We ran DFT-r2SCAN on a neutral P-on-Pt antisite (site 1 of 4) in Ca2HfPt7P3 (space group I-4m2) (26-atom cell, from the pure elements) and found that its formation energy is 2.4 eV.

When the Ru-Ni-Al compound RuNi₄Al₅ (space group No. 12) is calculated with SevenNet-l3i5 (machine-learned potential) (remark: without LO-TO splitting), the highest zone-center phonon is 366 cm⁻¹.

When a two-dimensional (2D) nanosheet of UB₂O₆ (space group No. 5) (1 layer) is calculated with r2SCAN+D3(BJ), the cleavage energy is 0.4 J/m².

We ran MACE-MPA-0 (machine-learned potential) on MgHf2O5 (space group Cmcm) and found that its bulk modulus is 133 GPa.

We ran DFT-HSE06 on Zn₇SSe₆ (space group No. 44) and found that its calculated widest gap near the Fermi level is 2.402 eV and its calculated gap between filled and empty levels is 2.402 eV.

We ran SevenNet-l3i5 (machine-learned potential) on the point defect Sb_Te (next to 3 Ti) in titanium platinum telluride (TiPtTe₄) (space group No. 164) (1 in 16) (remark: doubtful: it includes the strain energy of another functional's geometry) and found that its substitution energy is 1.1 eV.

When In₂Al₂GaAs₄Sb (space group No. 44) is calculated with DFT-HSE06, the formation energy is -0.4 eV per atom.

We ran DFT-PBEsol on the (010) surface of Ru3Pt2Ag (space group Cm) (8.1 Å film) and found that its work function is 4.7 eV.

We ran DFT-r2SCAN on the (110) face of VWGeSi₃ (space group No. 99) (9.0 Å film) and found that its work function is 4.2 eV.

We ran DFT-PBEsol on the point defect V_F⁰ in Rb₂TeO₂F₄ (space group No. 87) (36-atom cell, from the pure elements) and found that its formation energy is 3.8 eV.

When AgBi₃O₄Br₂ (space group No. 38) is calculated with DFT-HSE06, the calculated widest gap near the Fermi level is 3.042 eV and the calculated gap between filled and empty levels is 3.042 eV.

We ran PBEsol+DMFT on titanium vanadium nitride (Ti₅VN₃) (space group No. 65) and found that its largest lasting moment of a d shell in the paramagnet is 0.361 μB and its largest instantaneous moment of a d shell is 1.923 μB.